Mg$_4$ZnS$_5$ (magnesium zinc sulfide) in P2$_1$
functional: DFT-r2SCAN
remark: no self-trapped carrier was found
hole self-trapping energy: 0.00 eV

LuCoScSbI$_2$ in R3m, (0001) surface plane, NSP calculation
functional: r2SCAN+rVV10
specific surface energy: 0.12 J/m2

InGeSiAs in I2$_1$2$_1$2$_1$
functional: DFT-HSE06
calculated energy gap: 0.87 eV

Ni$_{24}$Zn$_8$N$_7$ (nickel zinc nitride) in Pm$\bar{3}$m, (100) surface plane
functional: DFT-r2SCAN
specific surface energy: 1.51 J/m2

Mn$_5$Co$_2$Rh$_2$Au$_4$Si in Cmmm
functional: DFT-r2SCAN
ΔE$_f$: -0.33 eV per atom

SrZr(BO$_3$)$_2$ in R$\bar{3}$, (0001) surface plane
functional: DFT-r2SCAN
valence band maximum below the vacuum level: 4.73 eV

Zn$_2$AuAlSe$_4$ (zinc gold aluminum selenide) in R$\bar{3}$m, (11$\bar{2}$0) surface plane
functional: DFT-r2SCAN
specific surface energy: 0.36 J/m2

RbNaGe2O5 in P21/c, (021) surface
functional: DFT-r2SCAN
specific surface energy: 0.67 J/m2

Ni$_5$Cu$_8$Te$_2$ (nickel copper telluride) in Amm2
functional: DFT-r2SCAN
remark: the magnetic order is undecided
maximum on-site magnetic moment: 0.15 μ_B
magnetic polarization J: 0.02 T
magnitude of the spin polarization at the Fermi level: 8 %
energy advantage of parallel spin alignment over the best alternative arrangement: 1 meV per magnetic atom

Cs3BiTe3 in P213
functional: r2SCAN+rVV10
ρ$_{calc}$: 4.78 g cm⁻³
energy relative to competing phases: -22 meV per atom
cohesive energy E$_c$: 2.76 eV per atom

Sr-Au compound SrAu$_5$ in P6/mmm
functional: r2SCAN with the RPA's correction
RPA-corrected mean E$_{vac}$ for a set of vacancies: 0.76 eV

Cs2MgCl4 in I4/mmm
functional: DFT-r2SCAN
ρ$_{calc}$: 3.25 g cm⁻³
energy relative to competing phases: -4 meV per atom
cohesive energy E$_c$: 3.46 eV per atom

DyPaO$_4$ (dysprosium protactinium oxide) in Fd$\bar{3}$m
functional: DFT-r2SCAN
G: 97 GPa
elastic modulus: 251 GPa

TlVCl3 in P63/mmc, (21-30) surface
functional: r2SCAN+rVV10
specific surface energy: 0.25 J/m2

Sr2CaZn2 in I4/mmm, (001) surface
functional: DFT-r2SCAN
molecular N$_2$ adsorption energy (DFT, r2SCAN): -0.83 eV

LuBiAsCl$_3$ in P$\bar{3}$
functional: DFT-HSE06
calculated energy gap: 1.66 eV